DFT results

Calculations on triclinic As2S3Sb2Te3 (P-1, triclinic) with DFT (LDA) yield a calculated electronic band gap of 0.2 eV.
With PBE+D3(BJ), we obtain for a sheet of monoclinic Hf2SSeTe2 (Cm, monoclinic) (layer count 4) an energy of cleavage of 0.5 J/m².
With DFT (LDA), we obtain for a sheet of monoclinic MoS2Te2W (Pm, monoclinic) (1L) a DOS within ~0.2 eV of EF of 0.342 states/eV per atom.
Calculations on tin on the titanium site (Sn_Ti) in orthorhombic SeTi (Pnma, orthorhombic) (doped with 12.5% tin) with DFT-PBEsol yield a cell length a of 6.610 angstrom, a unit cell dimension b of 3.436 angstrom, a cell length c of 6.263 angstrom, a ⟨d⟩ from the doped site to its 8 NNs of 2.857 angstrom and a change in average atomic volume of 5.618 %.
Calculations on monoclinic BiS2Sb3SeTe3 (Cm, monoclinic) with PBE+D3(BJ) yield an energy of mixing ΔE_mix (reference states: BiSb3Se3Te3 and BiSb3S3Te3, both in space group R3m) of -1.202 meV atom⁻¹.
Calculations on a neutral nitrogen monovacancy (V_N) (next to 4 Sn) in cubic GeN8Sn5 (F-43m, cubic) (28-site supercell) with DFT-PBEsol yield a mean outward displacement of first-shell atoms from the defect site of -0.017 angstrom and a largest atomic shift in the host crystal of 0.195 angstrom.
With vdW-DF-C09, we obtain for the (010) surface of monoclinic MnRhS4 (P21/c, monoclinic) (5.5 Å thick film) (remark: doubtful: it includes the strain energy of another functional's geometry) a surface energy σ of 1.5 J/m².
Calculations on the (100) surface of tetragonal AsTa (I41md, tetragonal) (3.4 Å thick film) with DFT (LDA) (remark: doubtful: the gap is so narrow that the bands may be crossed or inverted) yield a calculated electronic band gap of 0.1 eV.
With DFT-PBEsol, we obtain for the (101) surface of L10 FePt (P4/mmm) (13.1 Å film) an average distance from each atom to its closest neighbor of 2.622 angstrom, a film thickness t from the outermost nuclear positions of 10.83 angstrom and a minimum nearest-neighbour distance of 2.607 angstrom.
With DFT-r2SCAN, we obtain for the (100) surface of tetragonal Bi2In5P3 (I-4m2, tetragonal) (6.6 Å thick film) a work function φ of 4.5 eV.
Calculations on the (100) surface of orthorhombic GePt (11.5 Å thick film) with DFT-PBEsol yield a work function φ of 4.9 eV.
With DFT-PBEsol, we obtain for monoclinic AuPt3 (C2/c, monoclinic) an average volume per atom of 15 Å^3/atom.